P-3m1 BaMg2P2(0001) on P63/mmc WS2(0001) by r²SCAN+rVV10 -> work per unit area to separate the interface into two free surfaces 0.43 J/m^2, minimum distance across the interface d_min 2.82 Å, interface dipole -0.47 eV
Pmmn Cu3Al(100) on R-3 NiTiO3(0001) by r²SCAN+rVV10 -> minimum distance across the interface d_min 1.85 Å, interface dipole 1.05 eV
film of largely disordered Zn3Al on a-HfSiO4, interfacial oxygen 7 nm⁻² by DFT-r2SCAN (remark: a learned potential made the glass; this method failed its lab check) -> effective work function (EWF) 4.324 eV
body-centered cubic Nb(100) deposited on orthorhombic ZnAs(100) by r²SCAN+rVV10 -> minimum distance across the interface d_min 2.55 Å, interface dipole -1.32 eV
cubic Ca(100) deposited on tetragonal BaWO4(001) by r²SCAN+rVV10 -> minimum distance across the interface d_min 2.29 Å, interface dipole 0.40 eV
film of B3 AlSb(111)B on hexagonal MoSe2(0001) by r²SCAN+rVV10 with HSE06 band edges -> barrier height for holes going from the film to the substrate 0.91 eV, barrier height for electrons going from the substrate to the film 1.06 eV
NiAl(110)/O-terminated delafossite-type PtCoO2(0001) interface by r²SCAN+rVV10 -> separation between the metal and substrate slabs 1.82 Å
monolayer GaSe contacted by Sc(0001) by r²SCAN+rVV10 (remark: the sheet didn't stay whole) -> work of separation without relaxation 4.680 J/m^2, sheet-to-surface distance 1.981 Å, WF of the contact 3.693 eV, vacuum level shift on adding the 2D layer 1.181 eV
monoclinic CuAl(10-1) contact to hexagonal AlN(10-10) by r²SCAN+rVV10 with HSE06 band edges (remark: this method failed a lab check: a barrier's change between two metals on one substrate) -> Schottky barrier height for electrons 2.80 eV, Schottky barrier height for holes 2.85 eV
InGaP2(110)–MoSi2 interface by DFT-r2SCAN -> areal energy density of the interface 1.71 J/m^2
Ga(010)/BN(0001) (layered boron nitride type) interface by r²SCAN+rVV10 with HSE06 band edges -> Schottky barrier height for electrons 3.37 eV
RuAl(110) on Pd2Si(10−11) (Fe2P structure) by r²SCAN+rVV10 (remark: this method failed its lab check) -> reversible work per unit area to separate the interface into two free surfaces 3.63 J/m^2, metal–substrate work of adhesion W_a (not exceeding 2σ_metal) 3.63 J/m^2, contact angle (CA) 70 degrees
SiC(110) (F-43m) deposited on cubic Y2O3(110) by r²SCAN+rVV10 -> work per unit area to separate the interface into two free surfaces 1.85 J/m^2, minimum distance across the interface d_min 1.68 Å, interface dipole 3.08 eV
a-Hf0.9B0.1O1.95/monolayer MoS2 insulator-semiconductor interface by dielectric-dependent PBE0 (remark: a learned potential made the glass; this method failed its lab check) -> theoretical band gap of the dielectric 6.269 eV
Tl(0001)/aluminium diboride-type ScB2(10−11) interface by r²SCAN+rVV10 -> reversible work per unit area to separate the interface into two free surfaces 1.34 J/m^2, metal–substrate work of adhesion W_a (not exceeding 2σ_metal) 0.94 J/m^2, contact angle (CA) 0 degrees, separation between the metal and substrate slabs 2.46 Å
α-Ga2O3(0001)–ErZn12 interface by r²SCAN with HSE06 band edges (remark: this method failed its lab check; 4f levels left out) -> Schottky barrier height for electrons 0.08 eV, Schottky barrier height for holes 4.54 eV